Calculated properties

| formula | symmetry | theory | remark | formation energy referenced to the I4/mmm phases of Ba<sub>2</sub>SnO<sub>4</sub> and Sr<sub>2</sub>SnO<sub>4</sub> [meV per atom] |
|---|---|---|---|---|
| barium strontium tin oxide BaSrSnO<sub>4</sub> | Cmcm | HSE12 | doubtful: it includes the strain energy of another functional's geometry | 12.95 |
| BaSr3Sn2O8 | Amm2 | HSE12 | doubtful: it includes the strain energy of another functional's geometry | 8.787 |
| barium strontium tin oxide Ba<sub>3</sub>SrSn<sub>2</sub>O<sub>8</sub> | Amm2 | r²SCAN | - | 8.256 |